First-principles data

According to r2SCAN, Cu substituting for Co at the coincidence interface of B20 CoSi(001) with Ti-terminated TiN(111) (substituting for Co 1.9 Å from the interface plane, one solute atom per 1.15 nm², matched at 6:15 surface cells, rotated by 0°, TiN strained by 1.5% and -2.4%) (remark: not checked against measurements; an idealized interface, with no sites tried inside the TiN; the host has moments that may be an artifact; the interface was relaxed in a higher electronic state) has a segregation energy relative to a substitutional site in bulk CoSi (negative = favorable segregation) of -0.38 eV.